Simulation summary

## hydroxylated m-HfO2(-111) with terminal and bridging OH coverages of 2.3 and 2.3 nm⁻², surface Hf atom (bonded to 6 O, and to Cl of the adsorbate; 1.6 Å below the adsorbate-free surface's top heavy atom; one of 3 alike) beside reacted SiCl4 (split into Cl3Si (on Hf and O) and Cl (on Hf)), at a coverage of 0.76/nm²
PBEsol ΔSCF on r2SCAN+rVV10 geometries results
remark: its lab check passed, but had no case like this; other products may be lower; less sure for a transition metal in a compound
EB(Hf 4f7/2) − EB(substrate Hf 4f7/2): 0.30 eV

## hydroxylated α-cristobalite SiO2(101) (single silanols, 4.9 OH/nm²), Hf atom (in C6H17HfN2O; bonded to O and 2 N, and to 2 O of the surface) of the adsorbed product of the step O-Hf(NEtMe)3* + H2O → O-Hf(NEtMe)2(OH)* + HNEtMe (earlier: Hf(NEtMe)4 binds at O-H and loses NEtMe as HNEtMe), at a coverage of 0.61/nm²
PBEsol ΔSCF on r2SCAN+rVV10 geometries results
remark: not checked against measurements; the product may have lower forms; less sure for a transition metal in a compound
hafnium 4f7/2 photoemission binding-energy shift ΔEb, referenced to Hf bound to 4 N in tetrakis(ethylmethylamino)hafnium gas: 0.97 eV